Simulation summary

## orthorhombic CoNiCuAl3 (No. 38), (010) surface, 4.1 Å slab
vdW-DF-cx results
work function: 4.65 eV

## tetragonal Ba2ZrTiO6 (No. 123)
revPBE results
formation energy: -3.17 eV/atom

## rhombohedral MnCoO3 (No. 148)
DFT-PBE results
remark: not the ground state
density: 5.501 g/cm³
mean distance to the nearest neighbour: 1.932 Å
lattice constant a: 4.932 Å
lattice constant c: 13.92 Å
mean distance from Co to its 6 nearest neighbours: 2.076 Å
measured: a = 4.933, c = 13.71 Å (ilmenite, 298 K)

## hexagonal RhCo (No. 187)
DFT-PBE results
formation energy: 0.04 eV/atom

## tetragonal BaZrAg2Sb4 (No. 99)
DFT (LDA) results
lattice constant a: 4.249 Å
lattice constant c: 10.97 Å

## orthorhombic GeSiO4 (No. 47), Fe replacing Ge (site 1 of 2), with 25% iron
DFT-PBEsol results
lattice constant a: 2.789 Å
lattice constant b: 6.065 Å
lattice constant c: 6.078 Å
mean distance from the doped site to its 6 nearest neighbours: 1.846 Å
change in volume per atom: -0.898 %

## RhB (P63/mmc), (10-10) surface, 11.6 Å film
DFT-PBEsol results
work function: 4.51 eV

## La3CuGeSe7 (P63)
DFT-PBE results
calculated widest gap near the Fermi level: 1.196 eV
calculated gap between filled and empty levels: 1.196 eV
measured: band gap 2.0 eV (hexagonal, approximate value)